[r²SCAN] barium rhodium arsenide BaRh₂As in R3̄m, at the lattice parameters of BaRh₂Sb (remark: without LO-TO splitting): ω_max(Γ) = 151 cm^-1